Calculated properties

We ran PET-MAD-S 1.6 (machine-learned potential) on monoclinic Ga6SbBi5 (Cm) and found that its energy of formation is -0.06 eV/atom.